DFT results

When MgCdSeTe (Cc) is calculated with TASK, the directionally averaged hole effective mass (harmonic mean) is 0.534 m0.
We ran PET-MAD-S 1.6 (machine-learned potential) on SrPt3Sn2 (P6/mmm) (remark: without LO-TO splitting) and found that its ω_max(Γ) is 208 cm⁻¹.
We ran DFT-PBEsol on V4AgAlC2 (P-6m2) and found that its resistivity ρ at 300 K is 24.0 μΩ-cm.
When In3Al2P4Sb (R3m) is calculated with DFT (r2SCAN), the directionally averaged hole effective mass (harmonic mean) is 0.267 m0.